La₂MoO₆Zn (space group P1̄, triclinic) by r2SCAN+U shifted to the HSE06 gap -> theoretical energy difference ΔE (absorption onset minus band gap) 0.07 eV, direct absorption edge (α = 10 μm⁻¹) 3.97 eV, α at 589 nm (direct transitions only) 1.6 per μm, ideal solar cell efficiency η (thickness L = 0.5 μm, direct absorption) 9.6 %
TmWC2 (space group Pnma) by DFT-r2SCAN -> cell volume per atom 12.6 Å³/atom
C₁₆H₂₂N₂O₂₀P₄Zn₃ (space group P1̄, triclinic) by r2SCAN+rVV10 -> d_NN(Zn–O) 1.92 Å
C₁₉H₁₄Cl₂O₂ (space group P1̄, triclinic) by r2SCAN+rVV10 -> effective mass of holes at 5° to the b-axis 7.6 m_0, m_h* (21° from a*) 14 m_0
NpS₆Tl₃Y₂ (space group C2/m, monoclinic) by r2SCAN+rVV10 -> modulus of the Np atomic spin moment with SO coupling 3.44 μ_B
LaTa2Ru3 (space group P4/mmm) by DFT-r2SCAN -> worst-axis resistivity scaling figure of merit ρ_0 × λ 13.3 ×10⁻¹⁶ Ω m²
Y6MgAl3 (space group P21/m) by DFT-r2SCAN -> second-order elastic constant C46 20.8 GPa
Ru₆Si₅Zn (space group Immm, orthorhombic) by DFT-r2SCAN -> reflectivity for light of wavelength 450 nm 42 %, reflectivity for light of wavelength 550 nm 38 %, reflectivity for light of wavelength 633 nm 32 %, reflectivity for light of wavelength 650 nm 30 %
Al₂Mg₆Sr (space group P4/mmm, tetragonal) by DFT-r2SCAN -> cell volume per atom 24.4 Å³/atom
LaMgNiSn₂ (space group P4/nmm, tetragonal), 119Sn Mössbauer spectrum by DFT-r2SCAN -> average isomer shift relative to CaSnO₃ or SnO₂ 1.77 mm/s
KO₁₂P₃V₂ (space group Cc, monoclinic) by r2SCAN+U shifted to the HSE06 gap -> refractive index (589 nm, nearly ⊥ bc plane) 1.96, n_b(589 nm) 2.01, n(589 nm) at 8° from c 2.05
Br₄CsI (space group C2/c, monoclinic) by r2SCAN+rVV10 -> energy separation between the two highest valence bands 0.09 eV
terbium dodecaboride (space group Fm3̄m, cubic) by DFT-r2SCAN -> n(Tb 5d) per atom summed over filled states 2.0, mean energy of the filled terbium 5d states measured from the Fermi level -4.65 eV, n(B 2p) per atom summed over filled states 2.3, mean energy of the filled boron 2p states measured from the Fermi level -5.08 eV
CHf₆N (space group P3̄1c, trigonal) by DFT-r2SCAN -> reflectivity for light of wavelength 450 nm 50 %, reflectivity for light of wavelength 550 nm 51 %, reflectivity for light of wavelength 633 nm 48 %, reflectivity for light of wavelength 650 nm 48 %
BaCeS₆U (space group P3̄1c, trigonal) by r2SCAN+rVV10 -> d_NN(U–S) 2.54 Å, d_NN(Ce–S) 2.71 Å, d_NN(Ba–S) 3.16 Å
CPO-27-Ni (C₈H₂Ni₂O₆) by r2SCAN+rVV10 shifted to the HSE06 gap -> long-wavelength refractive index 1.48, clamped-ion dielectric permittivity ε(∞) 2.20, 589 nm refractive index 1.54, static electronic birefringence 0.098, birefringence at a wavelength of 589 nm 0.138, Abbe coefficient 7.7